{"compound": "BaN₂", "space_group": "C2/c", "system": "(010) surface, 8.7 Å film", "method": "GGA-PBEsol", "N(E) within ~0.2 eV of E_F [states/eV per atom]": 0.534}